formula; system; method; remark; interplanar spacing of cation planes 1 and 2, indexed from the surface with the higher vacuum energy level [angstrom]; interplanar spacing of cation planes 2 and 3, indexed from the surface with the higher vacuum energy level [angstrom]; interplanar spacing of cation planes 3 and 4, indexed from the surface with the higher vacuum energy level [angstrom]; interplanar spacing of cation planes 4 and 5, indexed from the surface with the higher vacuum energy level [angstrom]; interplanar spacing of cation planes 5 and 6, indexed from the surface with the higher vacuum energy level [angstrom]; interplanar spacing of cation planes 6 and 7, indexed from the surface with the higher vacuum energy level [angstrom]
freestanding HfO2 membrane with (110) faces and 8 cation layers, derived from the polar oIII polymorph (Pca2_1); c-axis polarization, 3 HCl added to each side of the slab, in-plane cell area 36 Å²; r2SCAN+rVV10; "not checked against measurements; some molecules are loosely bound and turn easily; sensitive to the arrangement of H"; 1.676; 1.987; 1.618; 2.022; 1.603; 2.015